## 4H-SiC [P63mc], Cd on C's site, 4H polytype, hexagonal (h) C site, neutral, 2 unpaired electrons
r²SCAN results
shortest Cd–Si interatomic distance: 2.25 Å
bond-stretching force constant k between Cd and its nearest Si neighbor: 15.2 eV/Å²
d(Cd–Si) for the 2nd–4th nearest Si atoms: 2.29 Å
Cd–Si stretching force constant for the 2nd to 4th nearest Si atoms: 12.5 eV/Å²